Simulation summary

RPBE on r²SCAN geometries gives Hf diffusion by exchange with a vacancy in tetragonal MoSi2 [I4/mmm, No. 139] (on the Mo sublattice, in a pair with one Mo vacancy) (remark: not checked against measurements; may not be converged with the cell's size) a solute-vacancy binding energy (positive if they attract) of 0.09 eV. HSE06 on r²SCAN geometries gives an O atom (neighbours Ga at 1.86 Å (which has 5 O), In at 2.07 Å (4 O), In at 2.16 Å (5 O); 2.78 Å from the defect) at an O vacancy (charge 0; the missing O was bonded to 3 In and 1 Ga; nearest metals Ga at 1.6 Å, In at 2.1 Å, In at 2.3 Å, In at 2.6 Å and In at 3.2 Å) in amorphous indium-gallium oxide (1:1 In:Ga) (remark: such values missed their lab check; a learned potential made the glass) a quadrupole coupling C_Q of ¹⁷O of 5.25 MHz and a field-gradient asymmetry η of 0.86.